Task: estimate the r2SCAN meta-GGA result for HfCuGa in P-6m2.
Answer: lightness (L*) 75, CIELAB a* 3, b* 6 and CIELAB chroma C* 7